Calculated properties

According to r2SCAN, the strontium rhodium oxide Sr6Rh5O15 (R32) has a total magnetic moment per atom of 0.0 μB/atom.
At the HSE06 level, Mg3ZnTe4 (I-42m) shows a calculated energy gap of 3.0 eV.
According to r2SCAN, the (21-30) surface of niobium sulfide Nb3S4 (P63/m) has a specific surface energy of 0.9 J m⁻².
At the learned potential, on a structure that it relaxed and DFT didn't level, the (01-18) surface of titanium tungsten carbide Ti3WC4 (R-3m) (slab: large) shows an OH adsorption energy E_ads by machine-learned force field (MLFF-optimised geometry, not re-optimised with DFT) of 0.01 eV.
According to PBEsol, the (111) surface of YPd2Sn (Fm-3m) has a work function of 4.5 eV.
According to r2SCAN+rVV10, the scandium aluminum boride ScAlB4 (P6/mmm) has a rigidity modulus of 103 GPa and a tensile modulus of 264 GPa.
According to r2SCAN, the (10-11) surface of barium silver arsenide BaAgAs (P63/mmc) has a specific surface energy of 0.7 J m⁻².
At the r2SCAN level, Nb7Rh6 (R-3m) shows a rigidity modulus of 107 GPa and a tensile modulus of 279 GPa.
At the r2SCAN level, the (211) surface of Mg2PdCd2 intermetallic (I4/mmm) shows a specific surface energy of 0.9 J m⁻².
According to r2SCAN+rVV10, the (100) surface of copper germanium telluride (Imm2) has a work function of 5.0 eV.
According to RPBE, the (11-2) surface of Y5Mo2O12 (C2/m) (remark: on (11−2), O next to Y, H to O and Y) has a dissociation barrier of adsorbed H2O (RPBE) of 0.04 eV.
According to r2SCAN, the (111) surface of Ni3Ga7 intermetallic (Im-3m) (slab: large) has a meta-GGA (r2SCAN) adsorption energy for *H of -0.21 eV.